compound  symmetry  case  method  result  measured
rutile TiO2  P4_2/mnm, no. 136  +1% biaxial strain in the (001) plane, other dimensions held  GFN1-xTB (tight binding)  theoretical Eg (direct) 1.508 eV  unstrained TiO2 (rutile, P42/mnm): smallest direct gap = 3.2 eV
SiPBr  Ima2, no. 46  -  GW (G0W0@PBE)  theoretical Eg (direct) 2.314 eV  -
GeSi2N4  R3m, no. 160  +1.2% uniaxial strain along [1-100]  CHGNet 0.3.0 (machine-learned potential)  energy difference ΔE with respect to the unstrained lattice 1.395 meV atom⁻¹; uniaxial tensile stress (negative in compression) 4.018 GPa  -
ordered W0.125Mo0.875  P2/m, no. 10  +1.2% biaxial strain in the (100) plane  LDA  largest W–ligand distance in the first coordination shell 2.735 Å; perpendicular strain ε⊥ along the (100) normal -1.199 %  -